First-principles data

- tetragonal Ba2RuSnO6 (P4/mmm): DFT-r2SCAN (remark: doubtful) elastic-constant Debye temperature T_D 516.1 K
- orthorhombic YNiB2 (Amm2): DFT-r2SCAN transverse wave speed c_T in a polycrystalline solid 3.485 km s⁻¹, elastic-constant Debye temperature T_D 485.1 K
- trigonal SnPbSi2Te6 (P312): r²SCAN+rVV10+SOC E_form -0.19 eV/atom
- Ba3Sb2O8 (R-3m), on the lattice of Ba3As2O8: DFT (LDA) calculated band-gap energy 3.02 eV